Formula & Symmetry & Functional & Lowest zone-centre optic mode frequency (negative when imaginary) [cm^-1] \\
\hline
Pt2AsTe & P-6m2 & DFT (PBEsol) & 43.07 \\